When the Al_{Y}–N_{O} pair in cubic yttrium oxide (space group Ia-3) (charge state +2, C1 symmetry) is calculated with HSE06 at r²SCAN's lattice, the bond length r(N–O) in the defect centre is 1.389 Å and the average Al–O bond length over 3 bonds to the defect Al is 1.804 Å.
We ran HSE06 at r²SCAN's lattice on Mg on Zr's site next to N on O's site in monoclinic ZrO2 (space group P21/c) (charge 0, at a 3-fold site of O, C1 symmetry) and found that its bond length r(N–O) in the defect centre is 1.357 Å.
When the Hf_{Al}–N_{O} pair in rhombohedral lanthanum aluminate (charge state +2, C1 symmetry) is calculated with HSE06 at r²SCAN's lattice, the bond length r(N–O) in the defect centre is 1.504 Å.
We ran r²SCAN on the Mg_{Sc}–N_{O} pair in bixbyite scandium oxide (charge state 0, C1 symmetry) and found that its bond length r(N–O) in the defect centre is 1.563 Å, its average Mg–O bond length over 2 bonds to the defect Mg is 2.007 Å and its total spin moment m_spin is 0 Bohr magnetons.